Task: estimate the PBEsol result for monoclinic ZrPt₈ (C2/m, monoclinic).
Answer: calculated VBM–CBM gap 0.00 eV

Task: estimate the HSE06 result for the (11-20) surface of rhombohedral Ba₂NiCu (R3m, rhombohedral) (film 8.6 angstroms in thickness) (remark: doubtful: it includes the strain energy of another functional's geometry).
Answer: γ_surf 0.49 J m⁻²

Task: estimate the LC-ωPBE result for MgVO3 (Cmcm).
Answer: calculated energy of the lowest unoccupied state relative to the highest occupied state 10.00 eV and maximum site-projected spin moment 0.768 Bohr magnetons

Q: What does r2SCAN give for a (010) film of IrTe5 (about 8 Å thick, with Se for the outermost Te)?
A: The calculated VBM–CBM gap is 0.00 eV.

Q: What does Stillinger-Weber (force field) give for the (11-20) surface of trigonal Cd₂ZnSSe₂ (P3m1, trigonal) (film 10.3 angstroms in thickness)?
A: The γ_surf is 0.85 J m⁻².

Task: estimate the HSE06 result for Zr4InC2S (P-6m2) (remark: doubtful: it includes the strain energy of another functional's geometry).
Answer: formation enthalpy -1.21 eV atom⁻¹

Task: estimate the r2SCAN result for Zn_{Ni} in tetragonal PtNiCu₂ (I4/mmm, tetragonal) (sublattice concentration 1/8).
Answer: DOS within ~0.4 eV of E_F 1.082 states/eV per atom

Q: What does PBEsol+DMFT give for the (010) surface of orthorhombic Mn₂B (dimanganese boride) (Fddd, orthorhombic) (film 5.3 angstroms in thickness)?
A: The calculated VBM–CBM gap is 0.00 eV.
Measurements on bulk Mn2B (phase not stated) find a band gap of 0 eV (a metal, no gap).

Q: What does PBEsol give for Oᵢ× in tetragonal Zr₈C₄O (P-4m2, tetragonal) (26-atom supercell, elemental reference states)?
A: The defect formation energy is -5.87 eV.

Task: estimate the HSE06 result for Sc substituting for Ti (site 1 of 2) in Ti3V2CrC6 (C2/m) (1 in 6) (remark: doubtful).
Answer: substitutional energy -0.90 eV

Q: What does SevenNet-0 (machine-learned potential) give for S_{Cl} in tetragonal Rb₂TiCl₄Br₂ (I4/mmm, tetragonal) (sublattice concentration 1/16)?
A: The substitutional energy is 1.94 eV.

Task: estimate the r²SCAN+rVV10 result for Mo_{Ru} in rutile ruthenia (sublattice concentration 1/8).
Answer: DOS within ~0.4 eV of E_F 0.610 states/eV per atom

Task: estimate the SOGGA result for Vac_{Ag}× (site 6 of 7) in orthorhombic Ag₁₄GaSn (Amm2, orthorhombic) (32-atom supercell, elemental reference states) (remark: doubtful: it includes the strain energy of another functional's geometry).
Answer: defect formation energy 0.82 eV

Q: What does r²SCAN+rVV10 give for the (001) surface of Ti5MnPt6 (Immm) (11.8 Å film) (remark: doubtful)?
A: The work function Φ is 4.47 eV.

Task: estimate the OFR2 result for Si_{Mg}× in cubic MgRh₂Si (Fm-3m, cubic) (32-atom supercell, elemental reference states).
Answer: defect formation energy 0.53 eV

Q: What does r2SCAN give for Rb_{Cs} (next to 6 H) in trigonal Cs₃H₂Br (P-3m1, trigonal) (sublattice concentration 1/12)?
A: The substitutional energy is 0.09 eV.

Q: What does optPBE-vdW give for In_{Ge} in tetragonal BeCdGeO₄ (I-4, tetragonal) (sublattice concentration 1/5) (remark: doubtful: it includes the strain energy of another functional's geometry)?
A: The substitutional energy is 3.47 eV.

Q: What does PBEsol give for monoclinic Ca₄HfPtO₈ (P2/m, monoclinic)?
A: The bulk modulus K is 132 GPa.

Q: What does LDA give for orthorhombic Ni₅AsTeSe (Cmcm, orthorhombic) (remark: doubtful: it includes the strain energy of another functional's geometry)?
A: The formation enthalpy is -0.13 eV atom⁻¹.

Q: What does HISS give for the (11-20) surface of A-type gadolinium sesquioxide (film 7.4 angstroms in thickness)?
A: The calculated VBM–CBM gap is 4.29 eV.
As measured, bulk Gd2O3 (Ia-3) has a band gap of 5.3 eV (approximate).

Task: estimate the LDA result for rhombohedral VZrCN (R-3m, rhombohedral).
Answer: DOS within ~0.2 eV of E_F 0.494 states/eV per atom

Q: What does HSE06 give for the (110) surface of orthorhombic Fr₂TeS₂ (Cmc2₁, orthorhombic) (film 6.4 angstroms in thickness)?
A: The VBM depth below vacuum is 3.77 eV.

Q: What does r2SCAN give for tetragonal ZnAl (P4/nmm, tetragonal)?
A: The cell parameter a is 2.804 Å and the length of lattice vector c is 7.720 Å.

Q: What does LDA give for the (110) surface of MnNi2Zn (Fm-3m) (8.0 Å film) (remark: doubtful)?
A: The spin polarisation in the vicinity of the Fermi level is -26.84 %.

Task: estimate the LDA result for a sheet of monoclinic W₃Mo₂S₁₀ (Cm, monoclinic) (thickness of 2 layers) (remark: doubtful).
Answer: E_vac − E_CBM 4.21 eV

Task: estimate the MACE-MPA-0 (machine-learned potential) result for tetragonal MgLaInSiO₆ (I-4, tetragonal).
Answer: formation enthalpy -2.68 eV atom⁻¹

Q: What does HSE06 give for Cᵢ× in tetragonal Ga₅AlSn (P4/mmm, tetragonal) (cell size N_atoms = 28)?
A: The DOS within ~0.4 eV of E_F is 0.366 states/eV per atom.

Q: What does HSE06 give for the (0001) surface of trigonal Ir₂Rh (P-3m1, trigonal) (film 6.6 angstroms in thickness) (remark: doubtful: it includes the strain energy of another functional's geometry)?
A: The γ_surf is 2.55 J m⁻².

Q: What does MS-B86bl give for monoclinic Ge₂SbPTe₆ (Pm, monoclinic)?
A: The calculated VBM–CBM gap is 0.00 eV.

Task: estimate the SevenNet-l3i5 (machine-learned potential) result for Vac_{Ti}× (site 2 of 4) in monoclinic Ti₇CuAl₆ (P2/m, monoclinic) (28-atom supercell, elemental reference states).
Answer: defect formation energy 1.75 eV

Q: What does r2SCAN give for orthorhombic WAs (Pnma, orthorhombic)?
A: The DOS within ~0.4 eV of E_F is 0.484 states/eV per atom.

Task: estimate the r2SCAN result for Vac_{Si}× in trigonal ZrSiC₂ (P3m1, trigonal) (36-atom supercell, elemental reference states).
Answer: defect formation energy 6.44 eV